First-principles data

ordered W₀.₅Mo₀.₅S₂ [P3̄m1], temperature: 300 by r2SCAN+rVV10 → r2SCAN BTE lattice thermal conductivity along c at 300 K 1.35 W m-1 K-1